GGA-PBEsol gives the (10-10) surface of AgSnCl3 in R-3 (4.1 Å film) an E$_{vac}$ − E$_{CBM}$ of 3.1 eV. r2SCAN+rVV10 predicts that the (110) surface of Cs2KCrBr6 in Fm-3m (7.9 Å film) has an E$_{vac}$ − E$_{CBM}$ of 3.9 eV. HISS gives the In$_3$NP$_2$(110) surface in Cmc2$_1$, orthorhombic (3.8 Å slab) an E$_{vac}$ − E$_{CBM}$ of 3.2 eV. GGA-PBEsol predicts that the IrAsTe(001) surface in P2$_1$3, cubic (6.2 Å slab) has an E$_{vac}$ − E$_{CBM}$ of 4.5 eV. rMS-RPBEl predicts that a 2D slab of ordered PtS$_{1.5}$Se$_{0.5}$ in P2/m, monoclinic (1 layer thick) has an E$_{vac}$ − E$_{CBM}$ of 4.2 eV. r²SCAN predicts that the (11-20) surface of CdHgO2 in R-3m (5.2 Å film) has an E$_{vac}$ − E$_{CBM}$ of 4.2 eV. GGA-PBEsol predicts that the (001) surface of KHgS in C2/m (21.3 Å film) has an E$_{vac}$ − E$_{CBM}$ of 2.0 eV. GGA-PBEsol gives the vacancy-ordered double perovskite Rb$_2$ZrCl$_6$(111) surface in Fm$\bar{3}$m, cubic (17.5 Å slab) an E$_{vac}$ − E$_{CBM}$ of 3.3 eV. r²SCAN predicts that the MgBe$_2$Te$_3$(010) surface in Cc, monoclinic (6.3 Å slab) has an E$_{vac}$ − E$_{CBM}$ of 3.4 eV. HSE gives the (110) surface of CdZnS2 in I-42d (6.0 Å film) an E$_{vac}$ − E$_{CBM}$ of 3.5 eV. HISS+SOC predicts that the (11-20) surface of HgZn2S2Se in P3m1 (7.9 Å film) has an E$_{vac}$ − E$_{CBM}$ of 3.9 eV. GGA-PBEsol gives the Cd$_2$HgTe$_3$(110) surface in Cmc2$_1$, orthorhombic (13.8 Å slab) an E$_{vac}$ − E$_{CBM}$ of 4.2 eV. mTASK gives a 2D slab of InSbSe in Cm, monoclinic (1 layer thick) (remark: doubtful: the run may have ended in a false, metastable or unconverged electronic or spin state) an E$_{vac}$ − E$_{CBM}$ of 2.9 eV. r2SCAN+D3(BJ)-ATM predicts that a 2D slab of GeAsSe in C2/m, monoclinic (3-layer slab) has an E$_{vac}$ − E$_{CBM}$ of 4.2 eV. HSE predicts that the PbO$_2$(100) surface in Pnma, orthorhombic (8.1 Å slab) (remark: doubtful: this k-mesh is coarse for a metal) has an E$_{vac}$ − E$_{CBM}$ of 7.0 eV. PBEsol+D3 predicts that the anticotunnite Li$_2$O(010) surface (6.2 Å slab) has an E$_{vac}$ − E$_{CBM}$ of 1.2 eV. GGA-PBEsol predicts that the Ba$_2$SrS$_3$(100) surface in Immm, orthorhombic (11.0 Å slab) has an E$_{vac}$ − E$_{CBM}$ of 2.1 eV. HISS gives the Fr$_4$RbBr$_5$(010) surface in Immm, orthorhombic (10.9 Å slab) an E$_{vac}$ − E$_{CBM}$ of 1.4 eV. HSE12 predicts that the (100) surface of Na2ZnPH in P21/m (12.0 Å film) has an E$_{vac}$ − E$_{CBM}$ of 0.9 eV. HSE gives the BaO(10$\bar{1}$0) surface in P6$_3$/mmc, hexagonal (15.6 Å slab) an E$_{vac}$ − E$_{CBM}$ of 0.9 eV. Experiment gives BaO (Fm-3m) an electron affinity of 1 eV. TASK predicts that the NaAsS$_2$(100) surface in C2/c, monoclinic (13.2 Å slab) has an E$_{vac}$ − E$_{CBM}$ of 2.9 eV. DFT-LDA gives a 2D slab of PbSnS$_2$ in P2$_1$/c, monoclinic (1 layer thick) an E$_{vac}$ − E$_{CBM}$ of 3.3 eV. GGA-PBEsol gives the (100) surface of GeSi3 in Pmmn (7.8 Å film, hydrogen-capped) an E$_{vac}$ − E$_{CBM}$ of 3.5 eV. HSE predicts that the cubic Zr$_2$C(001) surface in Fd$\bar{3}$m, cubic (4.7 Å slab) has an E$_{vac}$ − E$_{CBM}$ of 3.4 eV.